rev-vdW-DF2//r²SCAN+rVV10 predicts that the reaction N-H* + SiH3(NSi2H6) → N-SiH3* + disilazane on amorphous Si3N4 with 4.3 NH2 and 4.3 NH per nm² (1.16 nm² cell) (remark: not checked against measurements; its edge-sharing tetrahedra may be unusually reactive; one patch of a glass that a learned potential made; the slab has a lower form) has a reaction energy with the products still adsorbed, referenced to the separated reactants of -0.69 eV, a reaction energy from the separated reactants to the separated products of -0.25 eV and a desorption energy E_des of the gas-phase product of 0.44 eV.

HSE06-D3(BJ)//r²SCAN+rVV10 gives the reaction OH* + HexSH → C6H13S* + H2O (HexSH = hexanethiol) on a-SiO2 with a surface OH coverage of 4.1 per nm² (lateral cell area: 1.45 nm²) (remark: not checked against measurements; one patch of a glass that a learned potential made; the slab has a lower form) a reaction energy with the products still adsorbed, referenced to the separated reactants of -0.21 eV, a reaction energy from the separated reactants to the separated products of 0.15 eV, a reaction energy from the separated reactants to the separated products, with the surface annealed of 0.01 eV and a desorption energy E_des of the gas-phase product of 0.36 eV.